Crystal  Space group  Theory  Result
orthorhombic Ga(NH2)F2  Amm2, orthorhombic  HSE06+D3  calculated minimum direct band gap 6.44 eV; density 3.52 g cm⁻³; energy above the convex hull of competing phases 25 meV per atom
ThGeO4  I41/a  DFT (r2SCAN)  calculated minimum direct band gap 4.88 eV
monoclinic (NO)(ClF2)  Cm, monoclinic  hybrid DFT (HSE06)  calculated minimum direct band gap 2.91 eV
trigonal Ca3Cu2Zn2P4  P-3m1, trigonal  hybrid DFT (HSE06)  calculated minimum direct band gap 1.12 eV
monoclinic aluminum iodide  P21/c, monoclinic  hybrid DFT (HSE06)  calculated minimum direct band gap 4.02 eV
SrGa2SnO6  R-3  hybrid DFT (HSE06)  calculated minimum direct band gap 5.08 eV; density 5.29 g cm⁻³; energy above the convex hull of competing phases 38 meV per atom
BaMg2Se3  Immm  hybrid DFT (HSE06)  calculated minimum direct band gap 2.78 eV
tetragonal rubidium tetrafluorobromate  I4/mcm, tetragonal  hybrid DFT (HSE06)  calculated minimum direct band gap 5.23 eV
tetragonal indium arsenate  I-4, tetragonal  hybrid DFT (HSE06)  calculated minimum direct band gap 5.12 eV; density 3.54 g cm⁻³; energy above the convex hull of competing phases 75 meV per atom
monoclinic LiAuS2  C2/m, monoclinic  hybrid DFT (HSE06)  calculated minimum direct band gap 1.80 eV
tetragonal CuAlP4  P43, tetragonal  hybrid DFT (HSE06)  calculated minimum direct band gap 1.81 eV
Na5As2H  Cmc21  hybrid DFT (HSE06)  calculated minimum direct band gap 1.02 eV